Calculated properties

Crystal & Space group & Functional & Highest polar LO phonon frequency [cm^-1] \\
\hline
tetragonal SrMgSi2P4 & #82 & r²SCAN & 534 \\
CuGa5S8 & P-42m & r²SCAN & 398 \\
monoclinic SnSbBS4 & #4 & r²SCAN and r²SCAN+rVV10 & 915 \\
tetragonal ordered Cd0.5Zn0.5Te & #122 & r²SCAN and r²SCAN+rVV10 & 197 \\
tetragonal ZnInAlS4 & #82 & r²SCAN & 475 \\
Y2MgSe4 & Fd-3m & r²SCAN and r²SCAN+rVV10 & 292 \\
Cd3(BO3)2 & Pnnm & r²SCAN & 1353 \\
rhombohedral Ba3Mo2O9 & #167 & r²SCAN & 843 \\
BaYCuFeO5 & P4mm & PBEsol+U & 662 \\
orthorhombic Hg2BeTe3 & #36 & r²SCAN and r²SCAN+rVV10 & 450 \\
MoSeS & P-6m2 & r²SCAN and r²SCAN+rVV10 & 461 \\
tetragonal Zr2RuPtSb2 & #122 & r²SCAN & 252 \\
α-CsSO2F & - & r²SCAN & 1231 \\
tetragonal Ag3Ga2AlSe6 & #82 & r²SCAN & 363 \\
monoclinic Y2MgZrO6 & #14 & r²SCAN & 695 \\
tetragonal Ca2Mg2GeSi & #99 & r²SCAN & 323 \\